Calculated properties

With DFT (LDA), we obtain for (Mg, Ti) co-doped layered hexagonal GaN with 16.7% Mg and 16.7% Ti on the cation sites, layers held flat (Ga32Mg8Ti8N48 SQS supercell, one configuration, coherent with wurtzite (0001) at -2% biaxial strain) (remark: not checked against measurements) an energy referenced to the wurtzite film of 490.4 meV per formula unit. With DFT (LDA), we obtain for (Ca, Zr) co-doped layered hexagonal AlN with 8.33% Ca and 8.33% Zr on the cation sites, layers held flat (Al40Ca4Zr4N48 SQS supercell, one configuration, coherent with wurtzite (0001) at -2% biaxial strain) (remark: not checked against measurements) an energy referenced to the wurtzite film of 474.8 meV per formula unit. With DFT (LDA), we obtain for layered hexagonal AlN doped with 33.3 cat% Y, held flat (Al32Y16N48 SQS supercell, one configuration, coherent with wurtzite (0001) at -3% biaxial strain) (remark: not checked against measurements) an energy referenced to the wurtzite film of 478.9 meV per formula unit.